Within r2SCAN meta-GGA, the Ta_Cu-B_i pair in cubic Cu (copper) [#225] (108-site supercell, 2.16 Å apart, sharing 4 host neighbours, B beside 5 Cu) is found to have a change in the relaxation volume on pairing of 0.9 Å³, a largest displacement of a host atom of 0.35 Å, a Bader charge of Ta of 1.22 e, a shortest Ta-Cu distance of 2.56 Å, a displacement of Ta off the lattice site of 0.13 Å and a Bader charge of B of -0.47 e.